Computed values

Calculations on MoIr3 (P63/mmc) (-0.75% biaxial strain in the (0001) plane) with DFT-r2SCAN yield a strain normal to the (0001) plane of 0.466 %.
Calculations on Y3CuSnS7 (No. 173) ((0001) in-plane biaxial strain of +2%) with DFT-r2SCAN yield a strain normal to the (0001) plane of -2.525 %.
Calculations on KInC2O6 (No. 148) ((0001) in-plane biaxial strain of -0.8%) with DFT-r2SCAN yield a strain normal to the (0001) plane of 1.160 %.
Calculations on GeSn6C (No. 156) ((0001) in-plane biaxial strain of +1.2%) with DFT-r2SCAN yield a strain normal to the (0001) plane of -0.576 %.
With HSE06+D3, we obtain for BeS (No. 164) ((0001) in-plane biaxial strain of -2%) a strain normal to the (0001) plane of 0.380 %.
With DFT-HSE06, we obtain for SiSn (P63mc) (-1.5% biaxial strain in the (0001) plane) a strain normal to the (0001) plane of 0.627 %.
Calculations on ordered Sc0.5Al0.5N (No. 166) ((0001) in-plane biaxial strain of +2%) with DFT-r2SCAN yield a strain normal to the (0001) plane of -0.631 %.
With DFT-r2SCAN, we obtain for InAl5N4As2 (No. 146) ((0001) in-plane biaxial strain of +1.6%) a strain normal to the (0001) plane of -0.880 %.
Calculations on ordered InP0.5As0.5 (No. 160) ((0001) in-plane biaxial strain of +3%) with DFT-r2SCAN yield a strain normal to the (0001) plane of -1.664 %.
With r²SCAN+D3(BJ), we obtain for Hf2SnS2Se4 (No. 156) ((0001) in-plane biaxial strain of +1.5%) a strain normal to the (0001) plane of -0.830 %.
Calculations on Ca3Sb2S4Te2 (No. 166) ((0001) in-plane biaxial strain of +1.5%) with r²SCAN+D3(BJ) yield a strain normal to the (0001) plane of -1.328 %.
Calculations on 3R-WS2 (R3m) (+3% biaxial strain in the (0001) plane) with r²SCAN+D3(BJ) yield a strain normal to the (0001) plane of -1.495 %.
With r²SCAN+rVV10, we obtain for HgGeS (No. 156) ((0001) in-plane biaxial strain of +1.2%) a strain normal to the (0001) plane of -1.287 %.
Calculations on Sc2AlN3 (No. 164) ((0001) in-plane biaxial strain of +1.6%) with DFT-r2SCAN yield a strain normal to the (0001) plane of -0.587 %.
Calculations on La3CuSnSe7 (No. 173) ((0001) in-plane biaxial strain of +1.2%) with DFT-r2SCAN yield a strain normal to the (0001) plane of -1.347 %.
Calculations on InCdGaF6 (No. 149) ((0001) in-plane biaxial strain of +1.2%) with DFT-r2SCAN yield a strain normal to the (0001) plane of -2.150 %.
Calculations on Cd3GeI8 (No. 166) ((0001) in-plane biaxial strain of -0.5%) with r²SCAN+rVV10 yield a strain normal to the (0001) plane of 0.365 %.
With DFT-r2SCAN, we obtain for MgYIr2Ga2 (No. 164) ((0001) in-plane biaxial strain of -1%) a strain normal to the (0001) plane of 0.813 %.
With DFT-r2SCAN, we obtain for ordered BaGa0.5Al0.5 (No. 160) ((0001) in-plane biaxial strain of +1.5%) a strain normal to the (0001) plane of -0.289 %.
With DFT-r2SCAN, we obtain for wurtzite ZnTe (No. 186) ((0001) in-plane biaxial strain of -1.2%) a strain normal to the (0001) plane of 0.683 %.
Calculations on Zr3SeTe5 (No. 156) ((0001) in-plane biaxial strain of +0.8%) with r²SCAN+D3(BJ) yield a strain normal to the (0001) plane of -0.366 %.
With DFT-r2SCAN, we obtain for Ga3AlN4 (P3m1) (-1.2% biaxial strain in the (0001) plane) a strain normal to the (0001) plane of 0.568 %.
Calculations on Ga7N2P2As3 (No. 160) ((0001) in-plane biaxial strain of +0.75%) with DFT-r2SCAN yield a strain normal to the (0001) plane of -0.333 %.
With DFT-r2SCAN, we obtain for NiCoO2 (No. 166) ((0001) in-plane biaxial strain of +2.4%) a strain normal to the (0001) plane of -1.143 %.